Computed values

bilayer of α-In2Se3-type Al2Se3 (fourfold side down) in AbBcA CbBaC stacking, bottom-up stacking notation, uppercase anions by rev-vdW-DF2 (remark: not checked against measurements; rough, as the gap is nearly or fully closed; sensitive to the choice of valence shells) → energy relative to the AbBcA BaAcB stacking 1.91 meV per unit cell, interlayer separation measured between the facing planes of atoms 3.260 angstrom